DFT results

Task: estimate the DFT (LDA) result for InCaSCl (#160).
Answer: E_form -1.6 eV atom⁻¹

Q: What does TM give for Y₃MgN (#221)?
A: The E_form is -0.8 eV atom⁻¹.

Task: estimate the DFT-r2SCAN result for ordered Ga₀.₅Al₀.₅Sb (#12).
Answer: E_form -0.1 eV atom⁻¹

Q: What does DFT (LDA) give for elpasolite GaKRb₂F₆ (remark: doubtful: it includes the strain energy of another functional's geometry)?
A: The E_form is -3.0 eV atom⁻¹.